First-principles data

At the DFT (LDA) level, K2Na2Ag2SbBi (space group Pm) shows a mean electron effective mass of 0.31 m_e. At the HSE06+D3(BJ) level, a sheet of monoclinic Bi₂Sb₂S₃Te₃ (space group Pm) (number of layers: 2) shows a mean electron effective mass of 0.14 m_e. At the DFT-HSE06 level, K2SeSO8 (space group P1) (remark: doubtful: it relaxed to a cell whose proportions differ from the given one's by over 8%) shows a mean electron effective mass of 1.68 m_e. According to DFT-PBEsol, La2PdO2 (space group I4/mmm) (remark: doubtful) has a mean electron effective mass of 0.62 m_e. According to DFT (LDA), a sheet of monoclinic W₂S₂SeTe (space group Cm) (number of layers: 2) has a mean electron effective mass of 0.45 m_e. At the DFT-r2SCAN level, tetragonal ZnIn₂S₄ (zinc thioindate) (space group P4̄2m) shows a mean electron effective mass of 0.20 m_e. According to HSE12, a sheet of rhombohedral NiO₂ (nickel(IV) oxide) (space group R3̄m) (number of layers: 2) has a mean electron effective mass of 0.77 m_e. At the DFT-r2SCAN level, M-type lutetium orthotantalate (remark: doubtful) shows a mean electron effective mass of 1.63 m_e. At the DFT (LDA) level, monoclinic Mg₂Ge₂SbAs₂P (space group C2) shows a mean electron effective mass of 0.09 m_e. At the DFT-r2SCAN level, a sheet of monoclinic HfTeSe₄ (space group C2/m) (number of layers: 2) (remark: doubtful) shows a mean electron effective mass of 0.16 m_e. According to GLLB-SC, a sheet of ε-indium(II) selenide (number of layers: 3) has a mean electron effective mass of 0.17 m_e. According to GLLB-SC, orthorhombic CaSrSe₂S₂ (space group Pnc2) has a mean electron effective mass of 0.50 m_e. At the DFT-r2SCAN level, rhombohedral Cd₅S₃Te₂ (space group R3m) (remark: doubtful: the gap is so narrow that the bands may be inverted) shows a mean electron effective mass of 0.10 m_e. At the r2SCAN-L level, orthorhombic Rb₂IBrF₂ (space group Cmcm) shows a mean electron effective mass of 1.01 m_e. At the DFT-PBEsol level, monoclinic Al₂MgSeS₃ (space group Cm) shows a mean electron effective mass of 0.32 m_e. At the DFT-PBEsol level, orthorhombic V₂ZnMgO₆ (space group Amm2) shows a mean electron effective mass of 1.83 m_e. According to rVV10, a sheet of monoclinic Bi₂Sb₄SeTe₈ (space group C2/m) (layer count 1) has a mean electron effective mass of 0.09 m_e. At the r2SCAN+rVV10 level, rhombohedral ScGeBiTe₄ (space group R3m) (remark: doubtful) shows a mean electron effective mass of 0.83 m_e. According to DFT-r2SCAN, monoclinic BiCuO₂ (space group C2/m) has a mean electron effective mass of 0.38 m_e. At the AM05 level, orthorhombic PdK₂S₂ (space group Cmc2₁) shows a mean electron effective mass of 0.75 m_e. At the DFT-r2SCAN level, tetragonal SnZnCs₂Se₄ (space group I4̄2m) (remark: doubtful) shows a mean electron effective mass of 0.60 m_e. According to DFT-r2SCAN, Tl4C2SeS5 (space group C2) (remark: doubtful) has a mean electron effective mass of 1.92 m_e. According to rVV10, a sheet of monoclinic CrPS₃Te (space group C2/m) (layer count 1) has a mean electron effective mass of 0.50 m_e. According to mBJ, YBiMo2N6 (space group C2/c) has a mean electron effective mass of 0.73 m_e. At the DFT (LDA) level, a sheet of monoclinic TeS₂ (tellurium disulfide) (space group C2) (number of layers: 2) shows a mean electron effective mass of 0.92 m_e. At the HSEsol level, orthorhombic Sn₂SSe₃ (space group Pmn2₁) (remark: doubtful) shows a mean electron effective mass of 0.33 m_e. According to LDA+U, triclinic Pb₃TiCa₂O₁₀ (space group P1̄) has a mean electron effective mass of 0.29 m_e. According to DFT-PBEsol, monoclinic IrCoCu₂S₄ (space group Pm) has a mean electron effective mass of 0.45 m_e. According to HISS, orthorhombic Cd₂MgSSe₂ (space group Cmc2₁) has a mean electron effective mass of 0.19 m_e. At the PBEsol+D3(BJ) level, RbKBa4Bi2O10 (space group C2/m) shows a mean electron effective mass of 0.62 m_e. At the DFT-PBEsol level, monoclinic Cd₃PbS₄ (space group Cm) shows a mean electron effective mass of 0.37 m_e. At the DFT (LDA) level, monoclinic AuCsTe₂Se (space group C2/c) shows a mean electron effective mass of 0.75 m_e.